Calculated properties

According to MS-B86bl, I_Se (site 5 of 5) in S5Se5Sn3Zr2 (P3m1, No. 156) (1/15 substitution) (remark: doubtful: the moment doesn't fit the electron count, so bands are partly filled on this k-mesh) has a net spin moment of the cell of 0.500 μB and a largest spin moment on one atom of 0.102 μB. At the GGA-PBEsol level, GaH6K2Na (Fm-3m, No. 225) shows a shear modulus (Hill average) of 22.29 GPa, a Young's modulus (Hill average) of 53.22 GPa, an elastic constant C11 of 55.92 GPa, an elastic constant C12 of 15.46 GPa, an elastic constant C44 of 23.78 GPa and a highest zone-centre vibration of the computed cell of 1518 cm⁻¹. According to PET-OMAD-S (machine-learned potential), CaHPZn (P63mc, No. 186) has a volume of 16.2 Å³/atom. At the MACE-MPA-0+D3(BJ) (machine-learned potential) level, neutral V_N (site 3 of 3) in AlAsGa5N5 (P3, No. 143) (36 atoms per supercell, pure elements as reference) shows a formation energy of 2.44 eV. According to HSE, the (100) surface of Na3CoO2 (P42/mnm) (9.3 Å film) has an electron affinity of 1.59 eV. According to vdW-DF2, Ir2Mo (Pnma, No. 62) has a density of states within about 0.4 eV of the Fermi level of 0.569 states/eV per atom. According to r2SCAN0, pyrite-type N2Pt has a theoretical widest gap near the Fermi level of 3.201 eV and a theoretical gap between filled and empty levels of 3.201 eV. According to HSE, the (100) surface of Ga4NPAs2 (I-42m) (8.0 Å film) (remark: doubtful: the run may have ended in a false, metastable or unconverged electronic or spin state) has a theoretical band gap of 0.00 eV. According to HSE, MoN3Ti2 (P4/mmm, No. 123) has a theoretical band gap of 0.00 eV. According to HSE, K2NiF4-type Ca2O4Si(100) surface (I4/mmm, No. 139) (7.1 Å thin film) has an ionization energy of 4.95 eV. According to GGA-PBEsol, B4Mn (Pnnm, No. 58) has a density of states within about 0.2 eV of the Fermi level of 0.183 states/eV per atom, a spin polarisation near the Fermi level of -15.74 % and a largest spin moment on one atom of 0.537 μB. At the PET-OMAD-S (machine-learned potential) level, MgRhZr (P4/nmm, No. 129) shows a bulk modulus of 79 GPa. According to GGA-PBEsol, EuMo6Se8 (R-3, No. 148) has a density of states within about 0.4 eV of the Fermi level of 0.787 states/eV per atom, a spin polarisation near the Fermi level of 48.80 % and a largest spin moment on one atom of 6.678 μB. According to r²SCAN, the (010) surface of CrIr5 (Cmmm) (17.0 Å film) (remark: doubtful) has a work function of 5.29 eV. According to r²SCAN, a neutral Ge vacancy in a sheet of Ge2PtS2Te2 (35-atom cell) (remark: doubtful) has an ionization energy of 5.19 eV. At the HSE level, MgScZr2(110) surface (Pmm2, No. 25) (5.1 Å thin film) shows a work function of 3.62 eV.